formula & symmetry & case & method & remark & formation energy relative to that of another arrangement of the same pair [eV] \\
\hline
lithium aluminide & Fd$\bar{3}$m & N$_{\mathrm{i}}$–v$_{\mathrm{Li}}$ center, in a hole beside the vacant site & PBEsol & not checked against measurements; may not be converged with the cell's size & -0.31 \\